DFT results

compound & space group & case & method & remark & surface energy σ [J m-2] \\
\hline
(110)-oriented tetragonal Fe$_2$AlSi surface & P4/mmm & 11.8 Å thick layer & DFT (LDA) & doubtful: it includes the strain energy of another functional's geometry & 2.86 \\
Y4ScCu5 & P4/mmm & (110) surface, 7.2 Å film & HSE12 & doubtful: it includes the strain energy of another functional's geometry & 1.21 \\
IrSbS & Pca21 & (010) surface, 18.1 Å film & r²SCAN+rVV10 & - & 1.88 \\
(11-20)-oriented trigonal Y$_2$ScN$_3$ surface & P-3m1 & 8.4 Å thick layer & DFT (LDA) & doubtful: it includes the strain energy of another functional's geometry & 2.66 \\
MgLa2P2 & P4/mbm & (100) surface, 11.5 Å film & DFT-HSE06 & doubtful: it includes the strain energy of another functional's geometry & 1.55 \\
(110)-oriented tetragonal HfMoN surface & P4/nmm & 9.0 Å thick layer & DFT-PBEsol & - & 2.23 \\
(100)-oriented orthorhombic IrCuB surface & Fdd2 & 8.6 Å thick layer & PET-MAD-S 1.6 (machine-learned potential) & - & 2.20 \\
(101)-oriented tetragonal RuPt$_5$ surface & P4/mmm & 8.0 Å thick layer & DFT-PBEsol & - & 2.35 \\
(10-10)-oriented hexagonal MoNi$_2$ surface & P6/mmm & 10.5 Å thick layer & DFT-HSE06 & doubtful: it includes the strain energy of another functional's geometry & 2.71 \\
(100)-oriented monoclinic Ca$_2$Hf$_3$O$_8$ surface & C2/m & 15.7 Å thick layer & DFT-PBEsol & - & 0.75 \\
(100)-oriented tetragonal BaMg$_2$AgGa surface & I4mm & 4.7 Å thick layer & DFT-r2SCAN & - & 0.73 \\
(010)-oriented orthorhombic CaScNi$_2$Al$_4$ surface & Amm2 & 8.0 Å thick layer & DFT-PBEsol & - & 1.63 \\
(100)-oriented tetragonal Ag$_2$CuSbSe$_4$ surface & I-42m & 14.3 Å thick layer & HISS & doubtful: it includes the strain energy of another functional's geometry & 0.60 \\
AlN & P42/mnm & (110) surface, 13.1 Å film & MEAM (force field) & - & 1.64 \\
(10-10)-oriented hexagonal Zr$_3$NiCu$_2$Al$_3$ surface & P-62m & 16.9 Å thick layer & DFT-PBEsol & - & 2.21 \\
Ti2ZnGe3 & Amm2 & (110) surface, 7.7 Å film & BEEF-vdW & doubtful: it includes the strain energy of another functional's geometry & 1.20 \\